Simulation summary

Task: estimate the r2SCAN result for Cs₃TiOF₅ in I4mm, no. 107.
Answer: ab-plane hole mass 16 m0 and m*_h,∥c 1.5 m0

Task: estimate the r2SCAN+U result for Rb2NaMoOF5 in Fmm2.
Answer: Mo–O nearest-neighbor distance 1.80 Å, Mo–F nearest-neighbor distance 2.00 Å, Na–F nearest-neighbor distance 2.27 Å and Rb–F nearest-neighbor distance 2.97 Å

Task: estimate the r2SCAN result for Sc₃Ni₆Ge₂ in Im3̄m, no. 229.
Answer: reflectance at 450 nm 54 %, reflectance at 550 nm 62 %, reflectance at 633 nm 69 % and reflectance at 650 nm 69 %

Q: What does r2SCAN+rVV10 give for Cs₂HgI₂F₂ in I4/mmm, no. 139?
A: The Cs 5p orbital occupancy per atom is 6.0, the DOS-weighted average of E − E_VBM over occupied Cs 5p states is -6.42 eV, the Hg 5d orbital occupancy per atom is 10, the DOS-weighted average of E − E_VBM over occupied Hg 5d states is -5.12 eV, the I 5p orbital occupancy per atom is 5.5 and the DOS-weighted average of E − E_VBM over occupied I 5p states is -0.85 eV.

Q: What does r2SCAN+rVV10 give for Tl2HfSb2O6 in C2/m?
A: The Bader volume averaged over Tl sites is 27.0 Å^3, the Bader volume averaged over Hf sites is 10.1 Å^3, the Bader volume averaged over Sb sites is 19.6 Å^3 and the Bader volume averaged over O sites is 14.6 Å^3.

Q: What does r2SCAN give for Mg₃AuZn₂ in P4/mmm, no. 123?
A: The PDOS(E_F) of gold 5d orbitals per eV per atom of Au is 0.043 and the PDOS(E_F) of zinc 3d orbitals per eV per atom of Zn is 0.004.

Q: What does r2SCAN give for Hf₂ZrO in Pnna, no. 52?
A: The Bader volume averaged over Hf sites is 20.7 Å^3, the Bader volume averaged over Zr sites is 18.1 Å^3 and the Bader volume averaged over O sites is 10.3 Å^3.

Task: estimate the HSE06 result for Cs₃PaSn₂S₆ in C2/m, no. 12.
Answer: calculated VBM–CBM gap 2.03 eV

Q: What does r2SCAN+U give for CoTi(PO₄)₂ in P1, no. 1?
A: The depth of the other spin channel's band edge below the valence band maximum is 0.83 eV and the opposite-spin CBM relative to the overall CBM is 0.00 eV.

Task: estimate the r2SCAN with spin–orbit coupling result for CsCrUO₆(OH)·H₂O in P2₁/c, no. 14.
Answer: valence-band spin splitting 0.00 meV, α (VB spin splitting) 0.00 eV Å, conduction-band spin splitting Δ_c 0.00 meV and SOC-induced spin-splitting parameter α (conduction band) 0.00 eV Å

Q: What does r2SCAN+rVV10 give for chlorogermane in Cmc2₁, no. 36?
A: The stiffness matrix element C44 is 4.2 GPa, the stiffness matrix element C55 is 6.7 GPa and the stiffness matrix element C66 is 2.9 GPa.

Q: What does r2SCAN give for TaNb₄Ni₄P₄ in I4/m, no. 87?
A: The Ni–P nearest-neighbor distance is 2.20 Å, the Nb–P nearest-neighbor distance is 2.58 Å and the Ta–P nearest-neighbor distance is 2.64 Å.